With ωB97M-V//PBE0-D3(BJ), we obtain for the gas-phase reaction ZnCl(OMe) → ZnCl + OMe (remark: not checked against measurements) a bond-breaking enthalpy at 298 K of 333.3 kJ/mol, a ΔG_r at 298 K and 1 bar of 289 kJ/mol, a ΔG_r at 500 K and 1 bar of 258 kJ/mol and a ΔG_r at 700 K and 1 bar of 226 kJ/mol. With r²SCAN-D4//rev-vdW-DF2, we obtain for Cr(C₆H₆)(CO)₃ in the solid state (crystal of discrete molecules packed in P21/m, 2 f.u. in the primitive cell) (remark: the same calculation in rev-vdW-DF2 missed its lab check on differences between like compounds; melting and decomposition are ignored; this method overstates metal-organics' vapor pressures, on average over tenfold) a base-10 logarithm of the vapor pressure in Pa at 25 °C of -1.5, a base-10 logarithm of the vapor pressure in Pa at 50 °C of -0.2, a base-10 logarithm of the vapor pressure in Pa at 100 °C of 1.9, a base-10 logarithm of the vapor pressure in Pa at 150 °C of 3.4 and a temperature at which the vapour pressure of the solid reaches 1 Torr of 381 K. With r²SCAN with HSE06 band edges, we obtain for interstitial W in BN [F-43m] (remark: a lower state may be missing; not converged with the cell's size) a zero-phonon line for electron capture in charge state +1 of 3.20 eV, a structural relaxation energy after a defect of charge +1 captures an electron of 0.54 eV, a ⟨ħω⟩ (e⁻ capture, initial q = +1) of 133 meV, a lower-bound estimate of the Huang–Rhys parameter S for electron trapping in charge state +1 of 4.0, a classical CC-diagram barrier to nonradiative electron trapping by a defect of charge +1 of 3.30 eV and a full width at half maximum of the emission band at 300 K for electron capture at charge +1 of 0.63 eV. Calculations on the dissociation of adsorbed CH₃CHCH into adsorbed CH₃CCH and H on the Co/Si-terminated CoSi(100) surface with RPBE//rev-vdW-DF2 (remark: a much lower path may exist) yield a transition-state energy relative to the adsorbed reactant of 1.64 eV. Calculations on a Ga atom (bonded to 4 O; 3.98 Å from the defect) at an O vacancy holding one H (charge +1; as H on metal; the missing O was bonded to 1 Ga and 3 Zn; nearest metals Ga at 1.7 Å, Zn at 2.1 Å, Zn at 2.1 Å, Zn at 2.3 Å and Ga at 3.0 Å) in amorphous 1:3:2 indium-gallium-zinc oxide with DFT (r2SCAN) (remark: not checked against measurements; a learned potential made the glass; without the cell's charged background, about 0.2 eV higher per unit of positive charge; with the core hole its sign may differ) yield an initial-state ΔBE(Ga 1s) vs. the Ga mean in the defect-free film of 0.08 eV and a Ga 1s binding energy shift in the initial-state approximation, relative to the same atom without the defect of 0.02 eV. With PBE0-D3(BJ)/SMD//B3LYP-D4, we obtain for aqueous Ga-Sb scission with HCl as the etching species (GaCl₂(H₂O)-SbH₂ cluster for GaSb) (3 additional explicit water molecules, 1 M preassociated etchant, direct pathway without an adduct, not the lowest pathway found) (remark: this method missed its lab check; the metal has fewer neighbors than in many solids, so may react far more easily than its film; the metal may hold too few waters; ωB97M-V's barriers on metals are below measured ones) a ΔG‡ at 25 °C (maximum rise in G from the reactants or any prior minimum) of 74.6 kJ/mol. Calculations on HCHO_ads → CH₂_ads + O_ads on aluminum-terminated RuAl(100) with RPBE//rev-vdW-DF2 (remark: not checked against measurements) yield a Δ_rE for separately adsorbed species of -0.44 eV. With DFT (PBEsol), we obtain for W3Al surface alloy on W(110), confined to the top layer (remark: the added element's arrangement is assumed) a vacuum work function of 4.80 eV. With r²SCAN+rVV10, we obtain for the reaction C2H5O* + H* → EtOH at a full inhibitor layer of ethanol (bound by EtOH + OH* → C2H5O* + H2O; 5.4 per nm²) on amorphous Al2O3 with 7.2 OH per nm² (1.11 nm² cell) (remark: this method missed its lab check on layers' densities and losses; one patch of a glass that a learned potential made; the slab has a lower form) a kinetic barrier of 0.31 eV, a reaction energy with products adsorbed of 0.05 eV, an energy of reaction to the separated products of 0.92 eV and a desorption energy of the gaseous by-product of 0.87 eV. With DD-PBE0 on HSE06 geometries, we obtain for Sb on Si's site next to interstitial Si in diamond cubic Si [Fd-3m] (charge 0, spin 1/2, about Cs symmetry, nucleus: Si with 4 Si at 2.33 to 2.36 Å, 5.25 Å from the atom with the most spin, mean of 2 alike) (remark: the isotropic part lacks core polarization) an isotropic HFCC of ²⁹Si of -20.3 MHz and a ²⁹Si anisotropic hyperfine parameter b (with A∥ = a + 2b) of -1.44 MHz. Calculations on interstitial lithium in wurtzite gallium mononitride [P6₃mc, no. 186] (charge +1, atom: N with 1 Li at 1.95 Å and 4 Ga at 1.97 to 2.01 Å, 1.9 Å from the defect) with DFT (r2SCAN) yield a ground-state Bader charge of N of -1.66 e and a change in N Bader charge relative to the perfect crystal of -0.05 e. With r²SCAN ΔSCF on r²SCAN+rVV10 geometries, we obtain for dimer-reconstructed Si₀.₅Ge₀.₅(100) bearing OH on Si and H on Ge in all dimers, in an alternating left-right pattern along the row (remark: one random arrangement of the alloy) a bulk-like Si 2p3/2 binding energy at about 6 Å depth (vacuum-level reference, calibrated using one measured line) of 103.64 eV.